Simulation summary

Calculations on the reaction Ta-O-H* + AlMe3 → Ta-O-AlMe2* + CH4 (next cycle's ligand exchange; following O-H* + TaCl5 → O-TaCl4* + HCl and then O-TaCl4* + H2O → O-TaCl3(OH)* + HCl and then O-TaCl3(OH)* + H2O → O-TaCl2(OH)2* + HCl and then O-TaCl2(OH)2* + H2O → O-TaCl(OH)3* + HCl and then O-TaCl(OH)3* + H2O → O-Ta(OH)4* + HCl; the grafted Ta is bonded to one O and one OH of the surface) on α-cristobalite SiO2(101) with 4.9 single silanols per nm² (1.63 nm² cell) with HSE06-D3(BJ)//r²SCAN+rVV10 yield a calculated gap of the thin slab with its surface states (before the step) of 6.96 eV, a highest occupied level of the slab (before the step, relative to vacuum) of -8.42 eV, a lowest unoccupied level of the slab (before the step, relative to vacuum) of -1.46 eV, a calculated gap of the thin slab with its surface states (at the transition state) of 5.27 eV, a calculated gap of the thin slab with its surface states (after the step, with any gaseous product gone) of 4.91 eV and a highest occupied level of the slab (after the step, with any gaseous product gone, relative to vacuum) of -6.84 eV.